DFT results

With r²SCAN, we obtain for La on Zr's site next to a vacancy of O in HfZrO4 (space group Pc) (polar orthorhombic phase, Hf and Zr in alternate (001) planes, charge -3, on the O site with 2 Zr at 2.04 to 2.16 Å and 1 Hf at 2.13 Å, atom: O with 2 Hf at 2.09 to 2.21 Å, 1 Zr at 2.16 Å and 1 La at 2.53 Å, 2.5 Å from the defect) (remark: the vacancy's electrons may be shared out unevenly) a net Bader charge on O in the ground state of -1.35 e and a Bader charge difference Δq of O (defective minus pristine crystal) of -0.01 e. Calculations on Ge_i in amorphous Ir45Ta55 (relaxation started from the biggest holes in the network, averaged over sites) with PBEsol on r2SCAN geometries (remark: not checked against measurements; a learned potential made the glass) yield an insertion energy relative to bulk Ge of -0.39 eV. Calculations on O2 adsorbed on bare Ge(111), with adatoms and rest atoms (2×2) (intact molecule, surface coverage 0.60 nm^-2) with HSE06-D3//r2SCAN+rVV10 (remark: the same calculation in r2SCAN+rVV10 missed its lab check; at best metastable, as a reacted form is lower in r2SCAN+rVV10; a bond of the surface opens) yield an adsorption energy E_ads (negative = exothermic) of -0.61 eV. With B2GP-PLYP-D3(BJ)//ωB97X-D3(BJ), we obtain for the gas-phase dissociative electron attachment e⁻ + W(CO)4(NMe3) → W(CO)4⁻ + NMe3 (remark: not checked against measurements) a 0 K thermochemical limit for the reaction of -0.03 eV. With optB88-vdW//rev-vdW-DF2, we obtain for Nb(CH3)3Cl2 adsorbed on silicon-terminated NbSi2(10-12) after deposition of 13.7 at./nm² of silicon (1.53 nm² surface supercell) (remark: the same calculation in rev-vdW-DF2 missed its lab check on clean surfaces; an adsorbed state may be short-lived; a ligand has nearly left the adsorbed molecule; the layer has a lower arrangement that the search missed) an E_ads (negative if bound) of -0.95 eV and an E_ads − E_ads(clean surface), positive if weaker of 0.61 eV. Calculations on Mo_Hf in 1T-HfS2 with DD-RSH-CAM yield a dNN(Mo–S) at q = +2 of 2.25 Å, a displacement of Mo from the lattice site in charge state +2 of 0.43 Å, a dNN(Mo–S) at q = +1 of 2.22 Å, a displacement of Mo from the lattice site in charge state +1 of 0.31 Å, a dNN(Mo–S) at q = 0 of 2.44 Å and a displacement of Mo from the lattice site in charge state 0 of 0.01 Å. Calculations on Fe_Si in zinc-blende Si0.5Ge0.5 (space group F-43m) (an ordered alloy, charge 0, spin 2, about C3v symmetry, nucleus: Si with 4 Ge at 2.40 to 2.42 Å, 3.88 Å from the atom with the most spin, mean of 3 alike) with PBEsol on HSE06 geometries (remark: not a gapped ground state in this method) yield an integrated spin magnetization in the atom's Voronoi volume of 0.015 electrons. Calculations on a rutile cell of 16 TiO2 formula units in which 1 Pb and 2 Ta occupy Ti sites (most stable configuration found, cell and ions fully relaxed, P1 symmetry, ideal rutile axes (a ≤ b)) with LDA (remark: not checked against measurements; the rutile cell can't hold a distortion that may lower it) yield a lattice parameter along the a axis of 4.612 Å, a b lattice parameter of 4.620 Å, a c-axis lattice constant of 2.986 Å, a formula unit volume Vfu of 31.81 Å³ and a largest departure of a unit-cell angle from 90° of 0.7 °. Calculations on an O atom (bonded to 1 In and 3 Zn; 2.84 Å from the defect) at interstitial H (charge -1; as a hydroxyl; nearest metals Zn at 2.3 Å, In at 2.4 Å, Zn at 2.5 Å, Zn at 2.6 Å and In at 3.1 Å) in amorphous In-Zn oxide (In:Zn = 1:2) with LAK on r2SCAN geometries (remark: such values missed their lab check; a learned potential made the glass; it may ionize in a larger cell; metals trap two of the electrons, and in HSE06 such forms are almost never as stable as charge +1; includes a lasting rearrangement of the glass; the sign means little, as η is near 1) yield an electric quadrupole coupling constant C_Q of the O-17 nucleus of -1.37 MHz. Calculations on the H_i–C_B pair in BN (space group F-43m) (charge -2, C1 but nearly Cs symmetry, local vibrational mode: the 3rd highest of 3, a bend or wag of H across its bond to C) with r²SCAN yield an ω_harm of 1443 cm⁻¹. With PBE0-D3(BJ)/SMD//B3LYP-D4 with 12 explicit outer waters, we obtain for the aqueous half-reaction [Ni(NH3)2(H2O)4]³⁺ + e⁻ ⇌ [Ni(NH3)2(H2O)4]²⁺ (remark: the method's mean absolute error on like measurements is 0.19 V) an E°_red (vs. SHE) of 2.28 V. With PBEsol on r2SCAN+rVV10 geometries, we obtain for an unsupported (001) nanosheet comprising 6 cationic layers of m-Hf0.5Zr0.5O2 (P21/c) (Hf and Zr in alternate planes, 2×1 cell, bare, doped with 1 Si for Hf per 53 Å² cell, dopants in the outermost cation layer at the face with the lower vacuum level before doping) (remark: not checked against measurements; includes a lasting rearrangement of the host) a Si incorporation energy with uptake of α-cristobalite SiO2 and release of monoclinic HfO2 of -0.475 eV per Si and a dopant-induced change in the vacuum energy difference across the slab (surface with higher E_vac before doping minus the opposite surface) of -0.70 eV. Calculations on the N_O–La_Zr pair in m-ZrO2 (charge +3, spin 1/2, on the O site with 3 Zr at a mean 2.09 Å, about C1 symmetry, nucleus: O with 1 N at 1.36 Å and 3 Zr at 2.30 to 2.36 Å, 1.36 Å from the atom with the most spin) with HSE06 yield a ¹⁷O A-tensor eigenvalue of smallest magnitude of 7.80 MHz, a ¹⁷O principal hyperfine coupling constant (middle by magnitude) of 10.2 MHz, a largest-magnitude principal value of the ¹⁷O hyperfine tensor of -62.2 MHz and a core-polarization contribution to the ¹⁷O isotropic hyperfine coupling constant of 17.3 MHz. With harmonic transition-state theory on RPBE//rev-vdW-DF2, we obtain for the dissociation of adsorbed Pt(CH3)2(CO)2 into adsorbed Pt(CH2)(CH3)(CO)2 and adsorbed H on the Si-terminated (011) surface of PtSi (b < a < c setting) precovered with 17.7 Pt per nm² (1.58 nm² surface supercell) (remark: the surface itself rearranges; only an estimate, as no saddle converged; may be too fast, as any rise to the separated fragments isn't counted) a log10 of the reaction probability per gas-surface collision at 300 °C of -4.0. Calculations on Mo((CH3)3CN)2Cl2 adsorbed on Mo(110) precovered with 9.1 CO per nm² (1.75 nm² surface supercell) with rev-vdW-DF2 (remark: the surface itself rearranges; the layer rearranges into a higher form than its reference, and a lower one may exist; it may split as it lands; a ligand has nearly left the adsorbed molecule) yield a longest C-N bond length in the adsorbate of 1.50 Å and a longest Mo-Cl bond length in the adsorbate of 2.98 Å. With rev-vdW-DF2//r2SCAN+rVV10, we obtain for the reaction O-H* + Y(MeCp)3 → O-Y(MeCp)2* + MeCpH (first ligand exchange) on hydroxylated cubic bixbyite Y2O3(111) with 3.1 bridging OH groups per nm² (surface cell area 1.94 nm²) (remark: r2SCAN+rVV10 missed its lab check on barriers; a higher saddle may lie on the way) an Ea from the adsorbed state of 0.96 eV, an ETS relative to separated reactants of -0.34 eV and a reverse reaction barrier relative to the adsorbed product state of 0.58 eV. With r2SCAN+rVV10, we obtain for Hf0.5Zr0.5O2, tetragonal, S.G. P42/nmc, cation sites 6.25% La and 6.25% Ta (on a (001) polar-phase template at 0% epitaxial strain, in its own energetically favored orientation, one Hf14Zr14La2Ta2O64 quasirandom configuration) (remark: the tetragonal cell is distorted, and is tetragonal only on average) a mean bond distance of Ta to its bonded neighbours of 1.966 Å. Calculations on vanadium (V, which isn't a vacancy) on Al's site in wurtzite AlN (space group P63mc) (charge +1, spin 1/2, about Cs symmetry, nucleus: V with 4 N at 1.87 to 1.91 Å, part of the defect and with the most spin) with HSE06 (remark: transition-metal guests' couplings missed their lab check; sensitive to the k-mesh; the orbital term is left out, and may be large) yield a Fermi contact contribution to the ⁵¹V hyperfine coupling of -84.8 MHz and a ⁵¹V anisotropic hyperfine coupling constant b (A∥ = A_iso + 2b) of -102 MHz. With HSE06, we obtain for Mg_i in InAs (charge state +2) a radial distance R of the 4 nearest As atoms from Mg of 2.64 Å, a Mg–As stretching force constant for the 4 nearest As neighbors of 2.7 eV/Å², a radial distance R of the 6 nearest In atoms from Mg of 3.18 Å and a Mg–In stretching force constant for the 6 nearest In neighbors of 1.5 eV/Å². With r2SCAN on HSE06 geometries, we obtain for the Zr_Si–Ga_Si pair in alpha-quartz SiO2 (space group P3_221) (charge 0, spin 1/2, about C1 symmetry, nucleus: Ga with 4 O at 1.75 to 1.93 Å, part of the defect, 1.93 Å from the atom with the most spin) (remark: HSE06, which gave the structure, may spread the hole too far) an e²qQ/h for ⁶⁹Ga of 54.3 MHz and an integrated spin magnetization in the atom's Voronoi volume of -0.010 electrons. With DD-PBE0 on HSE06 geometries, we obtain for N on O's site next to P on Si's site in HfSiO4 (space group I41/amd) (charge -1, spin 1/2, about C1 symmetry, nucleus: O with 1 Si at 1.61 Å and 2 Hf at 2.18 to 2.19 Å, 2.19 Å from the atom with the most spin, the lower in isotropic coupling's size of 2 such) (remark: this charge is never the stable one; the sign means little, as η is near 1) a ¹⁷O NQCC of -2.78 MHz. With r²SCAN, we obtain for indium diffusing interstitially in GaP (path: the lowest for long-range travel, charge +1) (remark: a rival form or path lies close; not checked against measurements) a migration barrier at a hydrostatic volumetric strain of -1.5% of 1.194 eV, a migration barrier at a hydrostatic volumetric strain of +1.5% of 1.201 eV, an activation energy for migration in the most favorable orientation, (001) biaxial strain of -2% of 1.162 eV, an activation energy for migration in the most favorable orientation, (001) biaxial strain of +2% of 1.198 eV, a minimum hopping barrier among orientations at ε = -1% under uniaxial stress σ ∥ [110] of 1.157 eV and a minimum hopping barrier among orientations at ε = +1% under uniaxial stress σ ∥ [110] of 1.160 eV. Calculations on Mo_i in amorphous MgAl2O4 (q = +3, cell-to-cell mean) with HSE06 on r2SCAN geometries (remark: not checked against measurements; a learned potential made the glass) yield an Em for migration 10 Å away from the lowest-energy site of 3.18 eV. Calculations on an O atom (bonded to 3 In; 2.24 Å from the defect) at an O vacancy with one H 4.0 Å away (charge -1; as H on metal; the missing O was bonded to 2 In and 1 Ga; the metals nearest to the vacant site are Zn at 1.7 Å, In at 2.0 Å, In at 2.5 Å, Zn at 3.0 Å and Ga at 3.5 Å) in amorphous InGaZnO4 (cooled at 270 K/ps) with r²SCAN (remark: not checked against measurements; a learned potential made the glass; it may ionize in a larger cell; metals trap two of the electrons, and in HSE06 such forms are almost never as stable as charge +1; without the cell's charged background, about 0.2 eV higher per unit of positive charge; with the core hole its sign may differ) yield an initial-state chemical shift of the O 1s binding energy from its mean in the defect-free film of -0.10 eV and an initial-state contribution to the O 1s binding energy shift, referenced to the same atom with no defect present of -0.08 eV.